Computed values

Calculations on a (11-20)-oriented film of GeTe (film thickness ~13 Å) with DFT (PBE) yield a computed smallest valence-to-conduction band gap at the same k-point of 0.748 eV.